DFT results

According to r2SCAN+rVV10, the reaction Si-O + H2 → Si-H + H-O of one molecule with one Si-O bond in OSG network (SiCOH) of composition Si30C10O55H30 with a third as many CH3 groups as silicon atoms (at one 1.63 Å bond picked for a low product, with the attacked Si bonded to 3 O and 1 C, and the leaving O to 2 Si at an angle of 145° to the bond, with the molecule beside it, before it reacts) (remark: the glass is a bond-switching model) has a Bader effective charge of the Si being attacked of 3.16 e, a leaving O Bader charge of -1.64 e, a partial charge (Bader) on the attacking H of the molecule of -0.02 e and a Bader effective charge of the H atom that undergoes transfer of 0.02 e.
According to DFT (r2SCAN), a Ga atom (bonded to 4 O; 2.39 Å from the defect) at interstitial H (charge -1; as a hydroxyl; nearest metals Ga at 2.3 Å, Ga at 2.4 Å, Ga at 2.7 Å, Zn at 2.7 Å and Zn at 2.7 Å) in InGaZnO4 with an amorphous structure (remark: not checked against measurements; a learned potential made the glass; the structure isn't a minimum in HSE06; it may ionize in a larger cell; metals trap two of the electrons, and in HSE06 such forms are almost never as stable as charge +1; includes a lasting rearrangement of the glass; without the cell's charged background, about 0.2 eV higher per unit of positive charge; with the core hole its sign may differ) has a Ga 1s binding energy shift in the initial-state approximation, relative to the Ga mean in the pristine film of 0.45 eV and an initial-state ΔBE(Ga 1s) vs. the same atom without the defect of 0.29 eV.
At the r2SCAN+rVV10 level, a free-standing (001) film of 6 cation layers cut from θ (C2/m) Al2O3 (indexed on a 11.8 × 2.9 × 5.6 Å cell, 2×1 cell, with 3 HF taken up on each face per 34 Å² cell) (remark: not checked against measurements) shows an expansion (+) or contraction (−) of the 1–2 cation layer spacing relative to bulk (numbering starts at the outermost layer, both faces averaged) of 0.1 %, an expansion (+) or contraction (−) of the 2–3 cation layer spacing relative to bulk (numbering starts at the outermost layer, both faces averaged) of 0.1 % and an expansion (+) or contraction (−) of the 3–4 cation layer spacing relative to bulk (numbering starts at the outermost layer, both faces averaged) of 0.0 %.
At the DFT (LDA) level, the RP-type layered perovskite Sr4Ti3O10 (stress-free, space group Cmce, the ideal Ruddlesden-Popper cell's axes a ≤ b) (remark: not checked against measurements) shows an average M–X–M angle between connected octahedra of 175.8 degrees.
At the optB88-vdW//rev-vdW-DF2 level, scission of surface-bound Ru(CH2CHCHCH)(CO)3 into surface-bound Ru(CO)3 and CH2CHCHCH on Ru(0001) (remark: this method puts whole depositions too far uphill) shows an energy change of the surface reaction, each species adsorbed on its own of -0.06 eV.
At the ωB97M-V//ωB97X-D3(BJ) level, MoCl2Br⁺ → Br⁺ + MoCl2 in the gas phase (remark: not checked against measurements) shows a ΔE of dissociation at 0 K of 5.94 eV.
According to RPBE//rev-vdW-DF2, the elementary step Ta(NH)Cl3* → Ta(HCl)NCl2* on the N termination of ε-TaN(10-11) (remark: this method puts whole depositions too far uphill) has an energy change of the surface reaction, each species adsorbed on its own of 1.65 eV.
According to harmonic transition-state theory on rev-vdW-DF2, the Cl-transfer step from adsorbed SiHCl3 to the Mo(111) surface, SiHCl3* → SiHCl2* + Cl* (remark: this method missed its lab check on barriers; it probably has a faster way to split; the saddle is mainly another motion than the bond's breaking) has a log10 of the rate constant of the forward reaction in s⁻¹ at 200 °C of 10.1, a log10 of the rate constant of the forward reaction in s⁻¹ at 300 °C of 10.5, a log10 of the rate constant of the forward reaction in s⁻¹ at 400 °C of 10.8, a log10 kb (s⁻¹ per site, unit coverages) at 300 °C of -14.5 and a common logarithm of the reaction probability per molecule striking the surface from the gas at 300 °C of -0.1.
At the DFT (r2SCAN) level, an O atom (bonded to 2 In and 1 Ga; to 3 In and 1 Ga without the defect; 3.51 Å from the defect) at interstitial H (charge -1; as a hydroxyl; nearest metals Zn at 2.3 Å, Zn at 2.4 Å, In at 2.5 Å, In at 2.7 Å and In at 3.3 Å) in amorphous In-Ga-Zn oxide (In:Ga:Zn = 2:1:2) (remark: not checked against measurements; a learned potential made the glass; metals trap two of the electrons, and in HSE06 such forms are almost never as stable as charge +1; includes a lasting rearrangement of the glass; without the cell's charged background, about 0.2 eV higher per unit of positive charge; with the core hole its sign may differ) shows an O 1s binding energy shift in the initial-state approximation, relative to the O mean in the pristine film of -0.07 eV and an initial-state ΔBE(O 1s) vs. the same atom without the defect of -0.49 eV.
At the PBEsol on rescaled RPBE geometries level, C at a vacancy trap site in iron [No. 229] (ferromagnetic, C next to 5 Fe, including the vacancy's formation, C taken from diamond) (remark: not checked against measurements) shows a heat of solution without zero-point correction of 2.25 eV.
According to rev-vdW-DF2, a layer of F adatoms on tetragonal MoSi2(110) with Mo/Si termination (1.25 nm² cell) (remark: the surface itself rearranges; at best metastable in rev-vdW-DF2) has a work function at a coverage of 11.2 per nm² of 6.83 eV, an average Bader charge per adsorbate at a coverage of 11.2 nm⁻² of -0.77 e, a work function at a coverage of 13.6 per nm² of 6.29 eV and an average Bader charge per adsorbate at a coverage of 13.6 nm⁻² of -0.80 e.
At the ωB97M-V//ωB97X-D3(BJ) level, gaseous HfMeCl (name: chloro(methyl)hafnium) shows a Hf 5d character of the excess-electron orbital in the relaxed anion of 90 %, a share of the attached electron's orbital in the relaxed anion not accounted for by the isolated atoms' occupied shells of 6 % and a r_rms (added-electron orbital, anion at its optimized geometry) of 1.6 Å.
At the DFT (PBEsol) level, Be migration by the interstitial mechanism in monoclinic HfO2 [P21/c] (path: the lowest for long-range travel along one line, charge +2) (remark: a rival form or path lies close; not checked against measurements) shows a lowest eigenvalue of the saddle-point elastic dipole tensor relative to the orientation-averaged ground state (positive for lattice expansion) of -5.1 eV, a middle eigenvalue of ΔP = P_saddle − ⟨P_ground state⟩, with ⟨ ⟩ the average over orientations (positive for lattice expansion) of 2.9 eV and a highest principal value of the activation elastic dipole tensor (saddle point minus orientation-averaged ground state, positive for expansion) of 8.9 eV.
At the PBE0-D3(BJ) level, the gas-phase reaction P(OEt)3 + H2O → P(OH)(OEt)2 + EtOH (remark: not checked against measurements; the barrier from the reactants' complex may be much higher) shows a ΔH^‡ at 298 K for one step, referenced to isolated reactants of 149.8 kJ/mol and a ΔS‡ (298 K, 1 bar), one step, relative to separated reactants of -163 J/(mol K).
According to a collision-limit estimate on PBE0-D3(BJ), the gas-phase reaction [InH2F]2 → 2 InH2F (remark: not checked against measurements) has a log10 of the upper limit to the high-pressure-limit rate constant (s⁻¹) at 200 °C of -1.9, a log10 of the upper limit to the high-pressure-limit rate constant (s⁻¹) at 300 °C of 1.6 and a log10 of the upper limit to the high-pressure-limit rate constant (s⁻¹) at 400 °C of 4.0.
According to a collision-limit estimate on ωB97M(2)//PBE0-D3(BJ), the gas-phase reaction [SrI2]2 → 2 SrI2 (remark: not checked against measurements) has a log10 of the upper limit to the high-pressure-limit rate constant (s⁻¹) at 200 °C of -5.0, a log10 of the upper limit to the high-pressure-limit rate constant (s⁻¹) at 300 °C of -0.8 and a log10 of the upper limit to the high-pressure-limit rate constant (s⁻¹) at 400 °C of 2.1.